Computed values

Ag2SiF6 [#12] by HSE06 → computed bandgap energy 4.57 eV